| formula | symmetry | system | theory | remark | result |
|---|---|---|---|---|---|
| Mo_Ru defect 2.3 Å below the Ru(10$\bar{1}$1) surface | - | - | rev-vdW-DF2 | - | height of the molybdenum atom over the uppermost atoms of the pristine surface -2.24 Å; Mo displacement from the ideal lattice site 0.04 Å; Mo–Ru nearest-neighbour distance 2.53 Å; Mo Bader charge 0.81 e; maximum host-atom displacement 0.04 Å |
| antimony volume diffusion in crystalline fcc copper | - | - | r2SCAN | this method missed its lab check | Q$_{d}$, including any defect formation 1.63 eV |
| SiHCl$_{3}$ on amorphous Al$_{2}$O$_{3}$ with 7.2 OH/nm² | - | coverage 0.90 per nm², intact | r2SCAN+rVV10 | one small patch, and a learned potential made the glass; the surface is metastable, as it has a lower form; at best metastable, as a reacted form is lower in r2SCAN+rVV10; a bond of the surface opens | Bader net charge on the adsorbed molecule or its fragments 0.01 e; ΔE$_{vac}$ on adsorption 0.61 eV |
| gallium zinc oxide (amorphous, 2 Ga per 1 Zn) | - | Zn atom (bonded to 5 O; 2.55 Å from the defect) at interstitial H (charge +1; as a hydroxyl; nearest metals Ga at 2.4 Å, Zn at 2.5 Å, Zn at 2.5 Å, Ga at 2.7 Å and Ga at 2.8 Å) | r2SCAN | not checked against measurements; a learned potential made the glass; without the cell's charged background, about 0.2 eV higher per unit of positive charge; with the core hole its sign may differ | initial-state contribution to the Zn 1s binding energy shift from the average over Zn atoms in the defect-free film -0.08 eV; initial-state zinc 1s core-electron binding energy minus that of the same atom without the defect 0.45 eV |
| bare Si(100) showing the p(2×2) buckled-dimer structure | - | reaction HfCp(NMe2)3 → Hf(C5H5)(NMe2)2* + NMe2* (dissociative adsorption), 1.18 nm² cell | RPBE//r2SCAN+rVV10 | r2SCAN+rVV10 missed its lab check on barriers; a barrierless path may exist; a higher saddle may lie on the way; a lower path may exist; the saddle covers only a later part of the step | activation energy from the start of the reaction path -0.06 eV; apparent activation energy (TS relative to the separated reactants) -0.06 eV; reverse reaction barrier 0.68 eV; max(E$_{j}$ − E$_{i}$) over all states i and later states j of the reaction path 0.00 eV |
| a-InGaZnO$_{4}$ | - | O atom (neighbours Ga at 1.94 Å (which has 3 O), Zn at 1.94 Å (5 O), In at 2.18 Å (6 O), In at 2.20 Å (6 O); 3.75 Å from the defect) at an O vacancy holding one H (charge -1; as H on metal; the missing O was bonded to 1 In, 2 Ga and 1 Zn; nearest metals Ga at 2.0 Å, Zn at 2.0 Å, Ga at 2.2 Å, In at 2.4 Å and Zn at 3.3 Å) | HSE06 ΔSCF on r2SCAN geometries | not checked against measurements; a learned potential made the glass; it may ionize in a larger cell; metals trap two of the electrons, and in HSE06 such forms are almost never as stable as charge +1; without the cell's charged background, about 0.2 eV higher per unit of positive charge | core-electron binding energy shift ΔCEBE of O 1s from the O mean in the defect-free film -0.40 eV |
| quartz (SiO$_{2}$) | P3$_{2}$21 | complex formed by Si-site Ge and O-site C, charge 0, spin 1, about C1 symmetry | PBEsol on HSE06 geometries | - | summed spin population Σρ(C) 1.66 electrons; summed spin population Σρ(Ge) 0.04 electrons; summed spin population Σρ(O) 0.24 electrons; summed spin population Σρ(Si) 0.06 electrons |
| Bi$_{5}$HfLa$_{3}$ | P6$_{3}$/mcm | r2SCAN structure | HSE06 + Boltzmann transport with a constant mean free path | the same calculation in r2SCAN missed its lab check; without dispersion, so weakly bound layers or chains may lie too far apart; so anisotropic that a polycrystal's value can lie far from the mean | n$_{H}$(295 K) from the magnitude of the mean Hall coefficient 0.874 ×10²² cm⁻³; Hall-effect mobility at 295 K per nm of carrier mean free path 1.72 cm² V⁻¹ s⁻¹ |
| HfF$_{4}$(100) surface | - | reaction Hf(THF)* + 4 F* → Hf vacancy + HfF4(THF)(g) at a top Hf atom (originally bonded to 6 F), 1.52 nm² cell | rev-vdW-DF2//r2SCAN+rVV10 | not checked against measurements | energy cost of releasing the etch product from the surface into the gas phase 3.24 eV |
| HCl-induced splitting of InCl$_{2}$(H$_{2}$O)-AsH$_{2}$ (InAs model cluster) at its In–As bond under aqueous conditions | - | 3 further explicit waters, etchant at 1 mol/L, its parts already together, a path on which the metal first binds the new group | PBE0-D3(BJ)/SMD//B3LYP-D4 | this method missed its lab check; the metal has fewer neighbors than in many solids, so may react far more easily than its film; the metal may hold too few waters; ωB97M-V's barriers on metals are below measured ones | largest free energy barrier at 25 °C measured from the reactants or any preceding minimum 46.5 kJ mol⁻¹; log10 of the Eyring rate constant per bond (s⁻¹) at 25 °C and 1 M preassociated etchant 4.6 |
| gaseous BH2(NHMe) | - | name: (methylamino)borane | r2SCAN-D4//ωB97X-D3(BJ) | not checked against measurements | IE_ad 9.49 eV |
| an isolated pair of neutral B and Au atoms | - | lowest electronic state found, relative to the separate atoms | scalar-relativistic PBE0 | not checked against measurements | V(r = 1.1 Å) 24.17 eV; V(r = 1.2 Å) 13.20 eV; V(r = 1.3 Å) 6.360 eV; V(r = 1.4 Å) 2.085 eV; V(r = 1.5 Å) -0.548 eV; V(r = 1.6 Å) -2.115 eV |
| organosilicate glass (SiCOH) with one methyl group to three Si (modelled as Si30C10O55H30) | - | one He atom, at one cell's bottleneck, centred 2.08 Å from the nearest atom of the undisturbed glass, closest contact He to H 2.19 Å, at the transition state | r2SCAN+rVV10 | the glass is a bond-switching model | highest harmonic frequency of the guest (host atoms fixed) 210 cm-1; 2nd highest guest harmonic frequency in the frozen-host approximation 110 cm-1 |
| H⁻ production by DEA to gas-phase InH$_{3}$(C$_{2}$H$_{4}$) with InH$_{2}$(C$_{2}$H$_{4}$) as the neutral fragment | - | - | PBE0-D3(BJ)//ωB97X-D3(BJ) | not checked against measurements | thermochemical threshold at 0 K 2.19 eV |
| freestanding ZrO$_{2}$ membrane with ($\bar{1}$11) faces and 3 cation layers, derived from the monoclinic P21/c polymorph | - | in-plane lattice relaxed, with areas as cut, bare | one-shot HSE06 on r2SCAN+rVV10 orbitals and geometries | this method missed its lab check; the k-mesh can miss a band edge | average bulk-referenced IP of the two surfaces 7.88 eV |
| sinoite (Si$_{2}$N$_{2}$O) | - | Si-site Co, in its lowest form at each charge | r2SCAN | the supercell may bias an open shell's anisotropy; not checked against measurements | rate of change of formation energy with (001) in-plane biaxial tensile strain at charge 0 -101 meV/%; dE_f/dε (uniaxial stress ∥ [100], tensile ε > 0, q = 0) -50 meV/% |
| reaction (Cp)* → CHCHCHCHCH* on Al/Rh-terminated RhAl(110) | - | - | r2SCAN+rVV10//rev-vdW-DF2 | the same calculation in rev-vdW-DF2 missed its lab check | E$_{TS}$ − E$_{IS}$, with the adsorbed reactant as initial state 1.71 eV |
| TaCl5 adsorbed on bare Cu2O(111) | - | coverage 0.81 per nm², intact | rev-vdW-DF2//r2SCAN+rVV10 | not checked against measurements; distant slab atoms move, so it may depend on the cell's size; the surface is metastable, as it has a lower form | adsorption energy (negative if bound) -3.01 eV |
| Al$_{2}$NiLu | Cmcm | r2SCAN structure, axes a < c < b | r2SCAN + Boltzmann transport with a constant mean free path | not checked against measurements | orbital MR (B ⊥ I, Bλ = 100 T nm, three-axis average) 0.97 %; orbital MR (B ⊥ I, Bλ = 1000 T nm, three-axis average) 24 %; three-axis-averaged longitudinal orbital magnetoresistance at Bλ = 100 T·nm 0.41 %; three-axis-averaged longitudinal orbital magnetoresistance at Bλ = 1000 T·nm 8.9 % |
| [Zn(C$_{3}$H$_{4}$N$_{2}$)(H$_{2}$O)$_{5}$]²⁺ dissolved in water | - | octahedral, singlet, ligand bound by 1 ring N, protonated at ring N; ligand, in any protonation state: imidazole | B3LYP-D4/C-PCM with no outer waters | - | bond length r(O-H) at the H bearing the most positive charge 0.971 Å; E$_{ZPE}$ 513.7 kJ mol⁻¹; CN_Zn 6 |
| short-circuited capacitor of tetragonal P4mm KNbO$_{3}$(001) with TiC(001) electrodes | - | 16 cation planes thick, ending in NbO2 below and KO above, rock-salt TiC strained to fit the film, abrupt single-domain model, at the top electrode | TASK on r2SCAN+rVV10 geometries | the same calculation in r2SCAN+rVV10 missed its lab check; the electrode is strained by up to 8.1%; sensitive to the k-mesh; carriers spilled into the film in r2SCAN+rVV10, so barriers and fields reflect a pinned band edge, not the interface; includes any change in the interface's bonding | change in the interfacial barrier E$_{C}$ − E$_{F}$ on ferroelectric switching (P away from minus toward the electrode) 0.89 eV |
| NH$_{2}$/NH-terminated β-Si$_{3}$N$_{4}$(0001) (6.0 and 6.0 nm⁻², respectively) | - | etch step (*N)2SiF2 + Cl2(g) → (*N)SiClF2 + *NCl (Cl2 breaking the Si-N back bond; once the site has reacted with 1 HF; the site also has a dative bond to *NH2), 1.50 nm² cell | transition-state theory on ωB97M-V//r2SCAN+rVV10 | r2SCAN+rVV10 missed its lab check on barriers; a higher saddle may lie on the way; a lower path may exist | log10 of the rate per vacant site in s⁻¹ for barrier crossing from the gas phase, 1 Torr and 25 °C -17.6; log10 of the rate per vacant site in s⁻¹ for barrier crossing from the gas phase, 1 Torr and 250 °C -9.1; log10 of the rate per vacant site in s⁻¹ for barrier crossing from the gas phase, 1 Torr and 600 °C -4.5; log10 k (k in s⁻¹) at 25 °C, starting from the adsorbed state -9.7; log10 k (k in s⁻¹) at 250 °C, starting from the adsorbed state -0.2 |
| reaction TaCpN(CO)* → TaCpN* + CO* on N-terminated ε-TaN(10-11) | - | - | optB88-vdW//rev-vdW-DF2 | this method puts whole depositions too far uphill | reaction energy E$_{rxn}$, non-interacting separate adsorbates 0.07 eV |
| scission of SiFI* into SiI* and F* on the (011) face of IrSi terminated by Si (axes b < a < c) | - | - | harmonic transition-state theory on rev-vdW-DF2 | this method missed its lab check on barriers; an adsorbate has partly split | log10 of the backward rate constant in site⁻¹ s⁻¹ at 300 °C and unit coverages 8.4 |
| gas-phase reaction ScO(OH)⁻ → ScO + OH⁻ | - | - | ωB97M-V//ωB97X-D3(BJ) | not checked against measurements | dissociation energy D_0 3.97 eV |
| Σ25(430)[001] symmetric tilt GB in fcc Ir | - | - | PBEsol | not checked against measurements | work of separation, W$_{sep}$ 4.97 J m⁻² |
| the gas-phase dissociation NbI4⁻ → NbI3 + I⁻ | - | - | ωB97M-V//ωB97X-D3(BJ) | not checked against measurements | dissociation energy D_0 2.87 eV |
| insertion IrCl₃(g) + SiH₂(g) → Ir(SiH₂Cl)Cl₂(g) | - | - | CCSD(T)//ωB97X-D3(BJ) | the same calculation in ωB97M-V missed its lab check on transition metals' reaction enthalpies; a large T1 diagnostic; strong spin-orbit coupling is left out | ΔH$_{rxn}$ at 298 K -405.1 kJ mol⁻¹ |
| (Ga, Nb) co-doped monoclinic ZrO$_{2}$ (P21/c) with 3.12% Ga and 3.12% Nb on the cation sites | - | stress-free, one quasi-random Zr30GaNbO64 cell | r2SCAN+rVV10 | not checked against measurements | direction-averaged optical permittivity 4.92 |
| gas-phase reaction Ir(EtCp)(cod) + NH3 → Ir(NH2)(cod) + EtCpH | - | cod: 1,5-cyclooctadiene | ωB97M(2)//PBE0-D3(BJ) | not checked against measurements; a species has a lower, rearranged form | enthalpy of reaction at 298 K 257.5 kJ mol⁻¹ |
| NH$_{3}$ overlayer on ScSi(010) (mixed Sc/Si termination, c < a < b) | - | 1.16 nm² cell | RPBE//rev-vdW-DF2 | not checked against measurements; at best metastable in rev-vdW-DF2; the program warned about an electronic state | average E$_{ads}$ at 8.6 adsorbates/nm², negative for exothermic adsorption -0.24 eV |
| Al solute atom at the [001] symmetric tilt Σ5 (210) grain boundary in face-centred cubic Rh | - | one solute atom per 0.81 nm² | r2SCAN | this method missed its lab check | min E$_{seg}$ vs. substitutional solute in bulk Rh (E$_{seg}$ < 0: segregation favored) -0.28 eV |